Computed values

- c-In2O3, Mg_In center, In position of site symmetry C2, defect charge -1: r2SCAN Mg self-force constant along the softest principal axis 6.4 eV/Å², on-site force constant of Mg along the intermediate principal axis 8.2 eV/Å², on-site IFC of Mg (stiffest axis) 8.7 eV/Å²
- cubic BN, Mg_B center, q = +1, 2 unpaired spins: r2SCAN (remark: rough, as its spin state depends on the k-points; sensitive to a small gap between the defect's levels) Mg self-force constant along the softest principal axis 24.9 eV/Å², on-site force constant of Mg along the intermediate principal axis 24.9 eV/Å², on-site IFC of Mg (stiffest axis) 29.3 eV/Å²
- ZnInGaO4 (R3m), Mg_Zn center, ordered host, defect in charge state 0: r2SCAN Mg self-force constant along the softest principal axis 10.7 eV/Å², on-site force constant of Mg along the intermediate principal axis 13.1 eV/Å², on-site IFC of Mg (stiffest axis) 13.1 eV/Å²
- 3C-SiC (F-43m), interstitial Mg, charge +2: HSE06 on-site IFC of Mg (isotropic) 30.3 eV/Å²
- diamond-cubic Ge (Fd-3m), Mg on Ge's site, charge -2: r2SCAN on-site IFC of Mg (isotropic) 8.5 eV/Å²
- zinc-blende GeSi (F-43m), interstitial Mg, ordered model, charge +2: r2SCAN on-site IFC of Mg (isotropic) 7.4 eV/Å²
- corundum-type Ga2O3, Mg_Ga center, in the q = -1 charge state: r2SCAN Mg self-force constant along the softest principal axis 11.3 eV/Å², on-site force constant of Mg along the intermediate principal axis 13.9 eV/Å², on-site IFC of Mg (stiffest axis) 13.9 eV/Å²
- wurtzite BeO (P6_3mc), Mg_Be center, in the q = -2 charge state: PBEsol Mg self-force constant along the softest principal axis 16.3 eV/Å², on-site force constant of Mg along the intermediate principal axis 18.1 eV/Å², on-site IFC of Mg (stiffest axis) 25.2 eV/Å²